Simulation summary

We ran LAK on r²SCAN geometries on an In atom (neighbours O at 2.09, 2.14 and 2.31 Å; nearest metal Ga at 3.15 Å; 3.17 Å from the defect) with the most spin in its sphere at an O vacancy holding one H (charge 0; as H on metal; the missing O was bonded to 2 In and 1 Ga; nearest metals Ga at 1.6 Å, In at 2.3 Å, In at 3.2 Å, Ga at 3.3 Å and In at 3.6 Å) in InGaZnO$_4$ in a low-density amorphous state at 4.75 g/cm³ (remark: a learned potential made the glass; this form is never the stable one in HSE06) and found that its net s spin on the atom (in its PAW sphere) is 0.248 electrons, its net p spin on the atom (in its PAW sphere) is 0.063 electrons and its net d spin on the atom (in its PAW sphere) is -0.002 electrons.

We ran HSE06 on r²SCAN geometries on an O atom (neighbours Ga at 1.88 Å (which has 3 O), Ga at 1.97 Å (5 O), Ga at 2.03 Å (4 O); 2.02 Å from the defect) at an O vacancy holding one H (charge 0; as H on metal; the missing O was bonded to 3 Ga; nearest metals Ga at 1.8 Å, Ga at 1.8 Å, Ga at 1.9 Å, Ga at 3.1 Å and Ga at 3.7 Å) in a-Ga$_2$O$_3$ (remark: a learned potential made the glass; this form is never the stable one in HSE06) and found that its net s spin on the atom (in its PAW sphere) is 0.006 electrons and its net p spin on the atom (in its PAW sphere) is 0.039 electrons.